DFT results

TiNbTaC₃ in Imm2 was studied in SevenNet-l3i5 (machine-learned potential), where its lowest optical phonon frequency at Γ (imaginary shown as negative) equals 112.9 cm^-1.

Within DFT (PBEsol), GaAl₂NP₂ in P3m1 is found to have a lowest optical phonon frequency at Γ (imaginary shown as negative) of 79.82 cm^-1.

platinum monoboride in Cmcm (lattice parameters set to NiB values) was studied in HISS, where its lowest optical phonon frequency at Γ (imaginary shown as negative) equals 193.4 cm^-1.

Li₄BaSb₂ in R3̄m was studied in DFT (PBEsol), where its lowest optical phonon frequency at Γ (imaginary shown as negative) equals 61.42 cm^-1.

YScAl₂N₄ in C2/m (biaxially strained by +1.2% in the (010) plane) was studied in DFT (PBEsol), where its lowest optical phonon frequency at Γ (imaginary shown as negative) equals 175.9 cm^-1, its mean clamped-ion dielectric constant equals 8.165 and its zero-frequency electronic refractive index (directional average) equals 2.857.

Sb4GaPAs4 in R3m (on the lattice of In4GaPAs4) was studied in PET-MAD-S 1.6 (machine-learned potential), where its lowest optical phonon frequency at Γ (imaginary shown as negative) equals -61.31 cm^-1.

CsVOBrCl3 in P1 was studied in r2SCAN meta-GGA, where its lowest optical phonon frequency at Γ (imaginary shown as negative) equals 45.69 cm^-1.

Within r2SCAN meta-GGA, Sr₂ScSbO₆ in I4/m (biaxially strained by +1.6% in the (110) plane) is found to have a lowest optical phonon frequency at Γ (imaginary shown as negative) of -41.31 cm^-1, a mean clamped-ion dielectric constant of 3.911 and a zero-frequency electronic refractive index (directional average) of 1.978.

TaRhPdAg in Pmmm was studied in HSE12, where its lowest optical phonon frequency at Γ (imaginary shown as negative) equals 75.11 cm^-1.

Within DFT (PBEsol), Cs₃KAu₂P₂ in Pm is found to have a lowest optical phonon frequency at Γ (imaginary shown as negative) of 33.47 cm^-1.

Cu₂SbAsS₈ in C2 (lattice parameters set to Cu₂SbPS₈ values) was studied in rVV10, where its lowest optical phonon frequency at Γ (imaginary shown as negative) equals 47.24 cm^-1.

MgIn2Te4 in P-42m was studied in PBEsol+D3(BJ), where its lowest optical phonon frequency at Γ (imaginary shown as negative) equals 42.20 cm^-1.

Within DFT (PBEsol), Lu₂NO in R3̄m is found to have a lowest optical phonon frequency at Γ (imaginary shown as negative) of 119.0 cm^-1, a basal-plane resistivity due to electron-phonon scattering at 300 K of 11.05 μΩ-cm, a phonon-limited electrical resistivity ρ_c at 300 K of 13.06 μΩ-cm, an e-ph coupling constant of 0.383 and an electron mean free path (EMFP) at 300 K of 10.51 nm.

Within HSE06 hybrid DFT, SrHfPdAs₂ in I4̄m2 is found to have a lowest optical phonon frequency at Γ (imaginary shown as negative) of 63.11 cm^-1.

Li2AgAuHfS4 in I222 was studied in DFT (PBEsol), where its lowest optical phonon frequency at Γ (imaginary shown as negative) equals 19.02 cm^-1, its mean clamped-ion dielectric constant equals 5.829 and its zero-frequency electronic refractive index (directional average) equals 2.414.

CdPdAu₆ in I4/mmm (under an applied pressure of 6 GPa) was studied in r2SCAN meta-GGA, where its lowest optical phonon frequency at Γ (imaginary shown as negative) equals 57.46 cm^-1.

InAu2Al in P4/mmm was studied in HSE06 hybrid DFT, where its lowest optical phonon frequency at Γ (imaginary shown as negative) equals 28.65 cm^-1.

Within DFT-LDA, FeSi2 in Fm-3m (+0.5% biaxial strain in the (111) plane) is found to have a lowest optical phonon frequency at Γ (imaginary shown as negative) of 310.5 cm^-1.

AuAl₄Si in P4/mmm was studied in r2SCAN meta-GGA, where its lowest optical phonon frequency at Γ (imaginary shown as negative) equals 130.8 cm^-1.

Sc₂RuPt in P4/mmm (biaxially strained by +1% in the (100) plane) was studied in SOGGA, where its lowest optical phonon frequency at Γ (imaginary shown as negative) equals 126.6 cm^-1.

Within r2SCAN meta-GGA, In3Ga2N4As in R3m (+2.25% uniaxial strain along [0001]) is found to have a lowest optical phonon frequency at Γ (imaginary shown as negative) of 45.90 cm^-1.

Li₂CdSnS₄ in I4̄2m (biaxially strained by -1.5% in the (001) plane) was studied in DFT (PBEsol), where its lowest optical phonon frequency at Γ (imaginary shown as negative) equals 69.26 cm^-1, its mean clamped-ion dielectric constant equals 5.256, its zero-frequency electronic refractive index (directional average) equals 2.293 and its optical birefringence (extraordinary minus ordinary) equals -0.082.

stannite Cu2HgGeTe4 in I-42m was studied in r2SCAN meta-GGA, where its lowest optical phonon frequency at Γ (imaginary shown as negative) equals 36.27 cm^-1.

Within PET-OMat-S+D3(BJ) (machine-learned potential), Ti₂Ge₅C₇ in R3m (lattice parameters set to Ti₂Si₅C₇ values) is found to have a lowest optical phonon frequency at Γ (imaginary shown as negative) of 38.07 cm^-1.